Computed values

Within HSE06 hybrid DFT, hexagonal MgZr3Sn3O13 in #173 is found to have a cell volume per atom of 12.1 A^3/atom.
rhombohedral Mn3MoO6 in #146 was studied in HSE06 hybrid DFT, where its maximum magnetic moment on an individual atom equals 4.21 μ_B, its magnetization equals 0.00 T and its min(E_non-FM) − EFM equals -39 meV per magnetic atom.
Within r2SCAN meta-GGA, monoclinic Hf15MoGe16 in #8 is found to have a shear modulus μ of 69 GPa and a tensile modulus of 177 GPa.
The (213) surface of Be2GeSiP4 in I-42m was studied in r2SCAN+rVV10 (remark: may be polar), where its surface energy equals 1.56 J/m².
hexagonal Rb9Sc8O16 in #187 was studied in r2SCAN+rVV10, where its cell volume per atom equals 15.3 A^3/atom.
Within r2SCAN meta-GGA, tetragonal Fe2Rh3Pd in #123 is found to have a density of 10.76 g cm⁻³, an energy relative to the most stable decomposition products of 94 meV per atom, a crystal binding energy relative to isolated atoms of 5.03 eV atom⁻¹ and a N(EF) of 0.67 per eV per atom.
Within GGA-PBEsol, Cd2ZnBeTe4 in I-4 is found to have a shear modulus μ of 21 GPa and a tensile modulus of 55 GPa.
cubic CaPdTe in #216 was studied in r2SCAN+rVV10, where its cell volume per atom equals 24.1 A^3/atom.
trigonal Cs2Ba2Zn3P4 in #164 was studied in r2SCAN meta-GGA, where its density equals 4.45 g cm⁻³, its energy relative to the most stable decomposition products equals 102 meV per atom and its crystal binding energy relative to isolated atoms equals 2.83 eV atom⁻¹.
monoclinic La2Ni2O5 in #15 was studied in r2SCAN+U, where its maximum magnetic moment on an individual atom equals 1.62 μ_B, its magnetization equals 0.00 T and its min(E_non-FM) − EFM equals -25 meV per magnetic atom.
a cubic CuTi4S8(100) slab in #216 was studied in r2SCAN meta-GGA, where its WF equals 5.27 eV.
monoclinic LiAlP2S6 in #5 was studied in r2SCAN+rVV10, where its net magnetization equals 0.00 μB per atom.
Within r2SCAN meta-GGA, trigonal MgZrTa2N4 in #164 (face: (0 0 1), rich: N) is found to have a (001) surface energy γ for the lowest-energy termination at the nitrogen-rich limit of 2.34 J/m² and a WF of the (001) termination with the lowest surface energy at the N-rich chemical potential limit of 3.28 eV.
a monoclinic Nb3W2Si3C(100) slab in #12 was studied in r2SCAN+rVV10, where its surface energy equals 2.58 J/m².
Within r2SCAN+U, Cu7NiO8 in P4/mmm is found to have a shear modulus μ of 55 GPa and a tensile modulus of 144 GPa.
monoclinic Cs2GeTe3 in #12 was studied in HSE06 hybrid DFT, where its calculated electronic band gap equals 1.46 eV.
Within r2SCAN+U, monoclinic Y11W12O45(BO3) in #8 (remark: the magnetic order is undecided) is found to have a net magnetization of 0.00 μB per atom.
cubic MgPd2Pb in #225 was studied in r2SCAN meta-GGA, where its shear modulus μ equals 25 GPa and its tensile modulus equals 70 GPa.
orthorhombic Hf2SnO6 in #60 was studied in r2SCAN meta-GGA, where its net magnetization equals 0.00 μB per atom.
Within HSE06 with spin-orbit coupling, Ca2AuBi in Fm-3m is found to have a calculated electronic band gap of 0.20 eV.
Within r2SCAN meta-GGA, SnGe3O6 in R3 is found to have a shallow-acceptor binding energy (hydrogenic effective-mass model) of 143.9 meV, an acceptor Bohr radius of 5.5 angstrom, a donor level depth EC − ED (hydrogenic model) of 254.2 meV, an effective Bohr radius of a hydrogenic donor of 3.2 angstrom and an ε_static (point-charge screening) of 9.2.
Within HSE06 hybrid DFT, monoclinic LaNiO3 in #11 (remark: the magnetic order is undecided) is found to have a net magnetization of 0.20 μB per atom.
Zr4CoNi3Ge4 in P-43m was studied in r2SCAN meta-GGA, where its cell volume per atom equals 16.8 A^3/atom.
Within r2SCAN meta-GGA, tetragonal AgHF2 in #127 is found to have an enthalpy of formation of -1.44 eV atom⁻¹.